tetragonal MgMnSn (space group P4/nmm)
functional: TM
net magnetization: 1.2 μB per atom